Calculated properties

MoNiIr2 in #139 was studied in r2SCAN, where its mean atoms-in-molecules (AIM) basin volume for Mo equals 11.9 Å^3, its mean atoms-in-molecules (AIM) basin volume for Ni equals 10.3 Å^3 and its mean atoms-in-molecules (AIM) basin volume for Ir equals 16.2 Å^3.
Within r2SCAN, Sc5RuGa4 in #123 is found to have a mean atoms-in-molecules (AIM) basin volume for Sc of 11.7 Å^3, a mean atoms-in-molecules (AIM) basin volume for Ru of 24.4 Å^3 and a mean atoms-in-molecules (AIM) basin volume for Ga of 24.8 Å^3.
Tl2Te2Se3 in C2/m was studied in r2SCAN+rVV10, where its mean atoms-in-molecules (AIM) basin volume for Tl equals 30.9 Å^3, its mean atoms-in-molecules (AIM) basin volume for Te equals 32.8 Å^3 and its mean atoms-in-molecules (AIM) basin volume for Se equals 29.6 Å^3.
AuSn5P4 in I4/mmm was studied in r2SCAN, where its mean atoms-in-molecules (AIM) basin volume for Au equals 25.1 Å^3, its mean atoms-in-molecules (AIM) basin volume for Sn equals 19.8 Å^3 and its mean atoms-in-molecules (AIM) basin volume for P equals 23.4 Å^3.
LiInNpCl6 in #163 was studied in r2SCAN+U, where its mean atoms-in-molecules (AIM) basin volume for Li equals 3.8 Å^3, its mean atoms-in-molecules (AIM) basin volume for In equals 32.5 Å^3, its mean atoms-in-molecules (AIM) basin volume for Np equals 18.5 Å^3 and its mean atoms-in-molecules (AIM) basin volume for Cl equals 34.4 Å^3.
Within r2SCAN, Au3Bi in #194 is found to have a mean atoms-in-molecules (AIM) basin volume for Au of 20.6 Å^3 and a mean atoms-in-molecules (AIM) basin volume for Bi of 21.9 Å^3.
Within r2SCAN+rVV10, ScHCl2 in #194 is found to have a mean atoms-in-molecules (AIM) basin volume for Sc of 9.3 Å^3, a mean atoms-in-molecules (AIM) basin volume for H of 6.0 Å^3 and a mean atoms-in-molecules (AIM) basin volume for Cl of 25.8 Å^3.
Within r2SCAN, La3Pt4In4 in Immm is found to have a mean atoms-in-molecules (AIM) basin volume for La of 21.9 Å^3, a mean atoms-in-molecules (AIM) basin volume for Pt of 27.6 Å^3 and a mean atoms-in-molecules (AIM) basin volume for In of 20.2 Å^3.